First-principles data

| compound | space group | case | theory | remark | result |
|---|---|---|---|---|---|
| Au4In3Sn2Sb (gold indium tin antimonide) | P3m1, no. 156 | neutral antisite Au on the In sublattice (Au_In) (site 1 of 3), 30-atom supercell, elemental reference states | MACE-MPA-0 (machine-learned potential) | - | formation enthalpy 0.39 eV |
| ordered Hf0.5Ti1.5Mn | P4/mmm, no. 123 | - | DFT (LDA) | - | mean density of states in a window of roughly ±0.4 eV centred on EF 1.267 states/eV per atom |
| Al5As2Sb3 | R3m | - | DD-r2SCANH | - | computed width of the largest electronic gap close to EF 1.478 eV; computed E_LUMO − E_HOMO 1.478 eV |
| AgCu2Zn3 intermetallic | P4/mmm, no. 123 | neutral antisite Ag on the Zn sublattice (Ag_Zn) (14-fold site), 24-atom supercell, elemental reference states | SevenNet-0 (machine-learned potential) | - | formation enthalpy 0.35 eV |
| ScCuGa2 intermetallic | Cmcm, no. 63 | - | hybrid DFT (HSE06) | - | mean density of states in a window of roughly ±0.4 eV centred on EF 0.309 states/eV per atom |
| Pb3S2Te | P-1, no. 2 | neutral Pb vacancy (V_Pb) (next to 3 S and 3 Te), supercell size: 24 atoms | DFT (r2SCAN) | - | average displacement of first-nearest-neighbor atoms away from the defect site 0.052 Å; largest atomic shift in the host crystal 0.216 Å |
| HfCrPt6 intermetallic | P4/mmm, no. 123 | - | DFT (r2SCAN) | - | mean density of states in a window of roughly ±0.4 eV centred on EF 0.814 states/eV per atom; spin polarization ratio near the Fermi energy 43.76 %; largest on-site spin moment 3.381 μB |
| HfTiAg10 | I4/mmm | - | hybrid DFT (HSE06) | - | atomic volume 18.0 Å³ per atom |
| AsScSe | Pnma, no. 62 | (001) slab, slab thickness = 13.6 Å | hybrid DFT (HSE06) | - | computed bandgap 0.63 eV |
| ordered In0.5Al0.5As | P3m1, no. 156 | (11-20) slab, slab thickness = 16.6 Å | DFT (LDA) | - | ionization energy 5.04 eV |
| perovskite AlCTi3 | - | Pb-on-Al substitution (Pb_Al), site fraction 1/8 | MS-B86bl | - | mean density of states in a window of roughly ±0.4 eV centred on EF 0.689 states/eV per atom |
| ordered Mg0.5Zn0.5WN2 | Imm2, no. 44 | - | DFT (r2SCAN) | - | computed bandgap 0.73 eV |
| BaAu2InBi | I-4m2 | Cd substituting for In, 1 in 5 | DFT (r2SCAN) | - | energy of substitution 0.15 eV |
| ordered W0.5Mo0.5STe | P2/m, no. 10 | - | PET-OMAD-S+D3(BJ) (machine-learned potential) | - | G_Hill 46.57 GPa; isotropic Young's modulus in the Voigt–Reuss–Hill (VRH) scheme 115.6 GPa; νH 0.241 |
| Rh3Ni5 intermetallic | Cmmm, no. 65 | - | DFT (PBEsol) | - | atomic volume 11.6 Å³ per atom |
| YSi2 | P6/mmm | Ir substituting for Si, 6.25% Ir | optB88-vdW | - | mean density of states in a window of roughly ±0.4 eV centred on EF 0.411 states/eV per atom |
| Fe13Ir3 | P4/mmm | neutral Ir vacancy (site 2 of 3), 32-atom cell, Ir-rich | TM | doubtful: it includes the strain energy of another functional's geometry | formation enthalpy 3.12 eV |
| RbK2Cl3 (rubidium potassium chloride) | Immm, no. 71 | (010) slab, slab thickness = 12.7 Å | DFT (r2SCAN) | - | ionization energy 6.42 eV |
| Co2CuAl3 intermetallic | P4/mmm, no. 123 | (101) slab, slab thickness = 10.8 Å | DFT (PBEsol) | - | mean nearest-neighbor separation 2.427 Å; z_max − z_min of the slab's atomic positions 9.709 Å; min. internuclear distance 2.341 Å |
| CdNaS3Sb | C2/c, no. 15 | neutral Cd vacancy (V_Cd) (site 1 of 2), 24-atom supercell, elemental reference states | hybrid DFT (HSE06) | doubtful: it includes the strain energy of another functional's geometry | formation enthalpy 3.81 eV |
| O3SiZn ilmenite | - | Fe-on-Si substitution (Fe_Si), site fraction 1/8 | BEEF-vdW | - | total magnetic moment per cell 1.999 μB; largest on-site spin moment 1.727 μB |
| Hf2CrMn3 intermetallic | R-3m, no. 166 | neutral Mn vacancy (V_Mn), 24-atom supercell, elemental reference states | DFT (PBEsol) | - | formation enthalpy 3.05 eV |
| ScPd9Ag2 | P4/mmm | - | r2SCAN+SOC | - | mean density of states in a window of roughly ±0.4 eV centred on EF 0.784 states/eV per atom |
| NaLiTiF6 (sodium lithium titanium fluoride) | P312, no. 149 | - | SevenNet-0 (machine-learned potential) | - | G_Hill 24.36 GPa; isotropic Young's modulus in the Voigt–Reuss–Hill (VRH) scheme 62.74 GPa; frequency of the highest optical mode at Γ in the computed cell 567.2 cm-1; alloy formation enthalpy from the P-31m parent compounds Li2TiF6 and Na2TiF6 12.02 meV/atom; νH 0.288; polycrystalline P-wave velocity 5.271 km s⁻¹ |